## Al4 Co1 Ni2 (100) surface (space group C2/m), slab thickness = 8.7 Å
r2SCAN meta-GGA results
work function φ: 4.3 eV

## Co1 Ni3 Pd1 (010) surface (space group Cm), slab thickness = 7.6 Å
r2SCAN meta-GGA results
work function φ: 4.3 eV

## Al1 Ca1 Pt1 (100) surface (space group P4/nmm), slab thickness = 4.2 Å
HSE06 hybrid DFT results
remark: doubtful
work function φ: 2.6 eV

## Ag2 Au1 In1 (10-10) surface (space group P-3m1), slab thickness = 13.1 Å
r2SCAN meta-GGA results
work function φ: 4.3 eV

## CoNi4Si10 (space group I4/m), (100) surface, 8.5 Å film
GGA-PBEsol results
work function φ: 4.8 eV

## Ir3 U1 (111) surface (space group Pm-3m), slab thickness = 11.6 Å
MVS results
work function φ: 4.2 eV

## Hf2 In1 Pd3 (10-10) surface (space group P-3m1), slab thickness = 12.0 Å
GGA-PBEsol results
work function φ: 4.3 eV

## Ge1 Ir1 Zn2 (0001) surface (space group P63/mmc), slab thickness = 12.3 Å
LDA+SOC results
work function φ: 4.2 eV

## Ga3 Mg2 Ni1 (010) surface (space group Cmcm), slab thickness = 12.7 Å
HSE06 hybrid DFT results
work function φ: 3.9 eV

## Bi1 Mo1 Ti4 (010) surface (space group C2/m), slab thickness = 6.8 Å
DFT-LDA results
work function φ: 3.6 eV

## Ni1 Ru1 Sc2 (110) surface (space group P4/mmm), slab thickness = 13.5 Å
HSE06 hybrid DFT results
work function φ: 3.8 eV

## manganese aluminum (MnAl) (space group Pmma), (100) facet, slab thickness = 21.3 Å
GGA-PBEsol results
work function φ: 4.7 eV

## Au5 Ge1 Zn4 (101) surface (space group P4/mmm), slab thickness = 6.3 Å
HSE06 hybrid DFT results
work function φ: 4.6 eV

## Co1 Ga1 Ge1 (100) surface (space group P4/nmm), slab thickness = 5.9 Å
DFT-LDA results
work function φ: 4.9 eV

## Zr2CoGe2 (space group C2/m), (010) surface, 7.9 Å film
HSE12s results
work function φ: 4.3 eV

## Al1 Zn1 Zr2 (010) surface (space group Amm2), slab thickness = 6.7 Å
r2SCAN meta-GGA results
work function φ: 3.4 eV

## Ga3 Mn1 Ni2 (110) surface (space group P4/mmm), slab thickness = 5.8 Å
HSE06 hybrid DFT results
work function φ: 4.6 eV

## Ni8 Ta5 (10-11) surface (space group R-3m), slab thickness = 4.1 Å
HSE06 hybrid DFT results
work function φ: 4.6 eV

## Cr1 N4 Ti2 Zr1 (11-20) surface (space group R3m), slab thickness = 6.1 Å
r2SCAN meta-GGA results
work function φ: 3.4 eV

## Rh1 Ti3 (001) surface (space group Cmcm), slab thickness = 4.4 Å
GGA-PBEsol results
work function φ: 4.1 eV

## Ga2 La1 Ni1 Rh1 (100) surface (space group P4/nmm), slab thickness = 6.4 Å
HSE06 hybrid DFT results
work function φ: 3.6 eV

## Al3 Pt4 Zn1 (100) surface (space group I4/mmm), slab thickness = 4.0 Å
r2SCAN+SOC results
work function φ: 4.8 eV

## Zr3Ti2N5 (space group Immm), (010) surface, 8.9 Å film
r2SCAN+D3(BJ)+SOC results
work function φ: 2.2 eV

## Ca2Pd2Bi, (100) film, about 8 Å thick (on the ordered crystal's own axes), with Sr for the outermost Ca
rev-vdW-DF2 results
work function φ: 2.6 eV